Crystal  Case  Theory  Remark  Infrared intensity I⊥ (per cell, field perpendicular to the surface plane) [km/mol]
α-cristobalite SiO2(101) surface with 4.9 single silanol groups per nm²  band of the Zr-O stretch of OH bonded to Zr (mixed with the bend of OH bonded to Zr; 2 modes per cell) at the reacting site before the step Zr-O-H* + HfCl4 → Zr-O-HfCl3* + HCl (earlier: ZrCl4 binds at O-H and loses Cl as HCl, then H2O replaces the grafted group's Cl with OH, releasing HCl (three times)), 1.6 nm² cell  r2SCAN+rVV10  not checked against measurements; less sure, as it couples to atoms that were held  11
β-Si3N4(0001) with surface densities of 6.0 nm⁻² for NH2 and 6.0 nm⁻² for NH  band of the antisymmetric N-C stretch of CH3 bonded to N (one mode per cell) at the reacting site after the step N-Hf(NH2)(NMe2)2* + NH3 → N-Hf(NH2)2(NMe2)* + HNMe2 (earlier: Hf(NMe2)4 binds at N-H and loses NMe2 as HNMe2, then NH3 replaces the grafted group's NMe2 with NH2, releasing HNMe2), 1.5 nm² cell  DFT (PBEsol)  not checked against measurements; another conformer than in r2SCAN+rVV10; the product may have lower forms  0.1